Q: What does r²SCAN give for La2Mg4IrPt in Amm2?
A: The shear modulus is 28.2 GPa, the Young's modulus is 73.9 GPa, the Poisson ratio is 0.31, the density is 6.82 g/cm³, the hydrostatic bulk modulus is 63.6 GPa and the universal anisotropy index is 1.1.

Task: estimate the r²SCAN result for cubic GaCr2Se4 in Fd-3m.
Answer: absorption of a small sphere in water (400 to 700 nm) 9.5 μm²/μm³ and absorption of a small sphere in water (700 to 1350 nm) 8.8 μm²/μm³